We ran r2SCAN meta-GGA on niobium trialuminide (No. 139) (D0₂₂ structure, compressive loading in the [001] direction, remaining stresses relaxed) (remark: not checked against measurements) and found that its theoretical compressive strength at the first true-stress peak is 35.8 GPa, its compressive engineering strain at peak stress is 14 % and its ratio of theoretical strength to Young's modulus (σth/E) is 0.128.